{"formula": "reaction Ru(CH2CHCHCH2)(PhEt)* → Ru(cyclo[C(CHCH3)CHCHCHCHCH])(CH2CHCHCH2)* + H* on Ru(0001)", "case": "PhEt: ethylbenzene", "xc": "optB88-vdW//rev-vdW-DF2", "remark": "the same calculation in rev-vdW-DF2 missed its lab check; a bond is so stretched that an adsorbate may be little more than its pieces; the barrier may be far too high, as the path may not begin at the reactant's lowest pose", "activation barrier relative to the adsorbed reactant [eV]": 0.67}
{"formula": "reaction Rh(Me-amd)(CO)2* → Rh(CH3NC(CH3)NCH2)(CO)2* + H* on Rh(111)", "case": "Me-amd: N,N'-dimethylacetamidinate", "xc": "r2SCAN+rVV10//rev-vdW-DF2", "remark": "the same calculation in rev-vdW-DF2 missed its lab check; a ligand is bound by another atom than usual; the slab's lower magnetic state isn't used", "activation barrier relative to the adsorbed reactant [eV]": 0.82}
{"formula": "elementary step CH3C(CH2)OH* → CH3C(CH)OH* + H* on the Al/Cu-terminated η2-CuAl(001) surface, with cell axes ordered b < c < a", "xc": "r2SCAN+rVV10//rev-vdW-DF2", "remark": "the same calculation in rev-vdW-DF2 missed its lab check", "activation barrier relative to the adsorbed reactant [eV]": 1.66, "ETS relative to the gas-phase reactant [eV]": -0.13}
{"formula": "elementary step Ir(CH2CH)(C2H4)* + * → Ir(C2H4)* + CH2CH* on Ir(100)", "xc": "optB88-vdW//rev-vdW-DF2", "remark": "the same calculation in rev-vdW-DF2 missed its lab check", "activation barrier relative to the adsorbed reactant [eV]": 0.34}
{"formula": "CH3CHCH2* → CH3CHCH* + H* on the Al-terminated NiAl(100) surface", "xc": "optB88-vdW//rev-vdW-DF2", "remark": "the same calculation in rev-vdW-DF2 missed its lab check", "activation barrier relative to the adsorbed reactant [eV]": 1.24, "ETS relative to the gas-phase reactant [eV]": -0.53}
{"formula": "the reaction CH3CH2I* → C2H5* + I* on Mo(110) precovered with 5.3 I per nm²", "case": "1.12 nm² cell", "xc": "rev-vdW-DF2", "remark": "this method missed its lab check on clean surfaces' barriers", "activation barrier relative to the adsorbed reactant [eV]": 0.61, "ΔΔE_TS (covered − clean, each vs. gas phase) [eV]": 1.00}
{"formula": "SiH3SiH* dissociation to SiH3* and SiH* on the mixed Ni/Si termination of NiSi(010) (b < a < c setting)", "xc": "RPBE//rev-vdW-DF2", "remark": "the saddle has no imaginary mode on a rigid slab; the saddle is mainly another motion than the bond's breaking", "activation barrier relative to the adsorbed reactant [eV]": 0.47}
{"formula": "reaction MoCl5* → MoCl4* + Cl* on Si-terminated tetragonal MoSi2(112) precovered with 6.5 CH3 per nm²", "case": "1.24 nm² cell", "xc": "r2SCAN+rVV10//rev-vdW-DF2", "remark": "the same calculation in rev-vdW-DF2 missed its lab check on clean surfaces' barriers; the surface itself rearranges; includes a transfer of charge that depends on the cell, and is probably overstated; it may split as it lands; the layer has a lower arrangement that the search missed; may include a further rebuilding of the surface", "activation barrier relative to the adsorbed reactant [eV]": 0.61}
{"formula": "reaction Sc(N(CH3)2)3* → Sc(CH3NCH2)(N(CH3)2)2* + H* on Al/Sc-terminated Al3Sc(111) precovered with 10.3 H per nm²", "case": "2.03 nm² cell", "xc": "RPBE//rev-vdW-DF2", "remark": "the surface itself rearranges", "activation barrier relative to the adsorbed reactant [eV]": 1.30}
{"formula": "reaction Co(Me-amd)2* → Co(CH3NC(CH2)NCH3)(Me-amd)* + H* on Si-terminated CoSi2(111) precovered with 8.1 Cl per nm²", "case": "1.49 nm² cell, Me-amd: N,N'-dimethylacetamidinate", "xc": "r2SCAN+rVV10//rev-vdW-DF2", "remark": "the same calculation in rev-vdW-DF2 missed its lab check on clean surfaces' barriers; the surface itself rearranges; includes a transfer of charge that depends on the cell, and is probably overstated; may be bound too weakly, as this method favours another spin", "activation barrier relative to the adsorbed reactant [eV]": 2.78}
{"formula": "the reaction SiH3N(CH3)2* → SiH2N(CH3)2* + H* on Si-terminated IrSi(011) (axes b < a < c) precovered with 3.8 PF3 per nm²", "case": "1.57 nm² cell", "xc": "rev-vdW-DF2", "remark": "this method missed its lab check on clean surfaces' barriers; the layer rearranges into a higher form than its reference, and a lower one may exist", "activation barrier relative to the adsorbed reactant [eV]": 0.38}
{"formula": "elementary step Al(CH3)3* → Al(CH3)2* + CH3* over Al/Cu-terminated CuAl2(101) (θ phase)", "xc": "optB88-vdW//rev-vdW-DF2", "remark": "the same calculation in rev-vdW-DF2 missed its lab check; it probably has a faster way to split", "activation barrier relative to the adsorbed reactant [eV]": 0.01, "ETS relative to the gas-phase reactant [eV]": -0.89}